Simulation summary

Sc2Pt [I4/mcm] by DFT-PBE -> formation energy -0.80 eV/atom